r²SCAN gives the Ga_{Si}–V_{Si} pair in elemental silicon (total spin moment of 1 μB in the 0 charge state and 2 μB in the -1 charge state) (remark: the spin is unsure) a mass-weighted structural difference ΔQ = (Σ m_i ΔR_i²)^½ between charge states 0 and -1 of 2.50 amu^½ Å and a maximum atomic displacement between charge states 0 and -1 of 0.19 Å. r2SCAN ΔSCF on r2SCAN+rVV10 geometries predicts that a C atom (bonded to 2 H, C and Al, and to Ir of the surface) of intact adsorbed AlEt3 on bare Ir(111) (coverage 0.98 per nm²) (remark: not checked against measurements; partly dissociated, with a bond stretched by over 18%) has a core-level C 1s binding-energy shift (relative to C bonded to 2 H, C and Al in gaseous AlEt3, after adding the adsorbate-free surface's work function) of 0.17 eV, an initial-state part of the C 1s shift (relative to C bonded to 2 H, C and Al in gaseous AlEt3, after adding the adsorbate-free surface's work function) of 2.97 eV and a final-state (screening) part of the C 1s shift (relative to C bonded to 2 H, C and Al in gaseous AlEt3, after adding the adsorbate-free surface's work function) of -2.80 eV.